Ni3Cu2 (R-3m), (0001) facet by r²SCAN → adsorption energy of whole H2O in r2SCAN -0.26 eV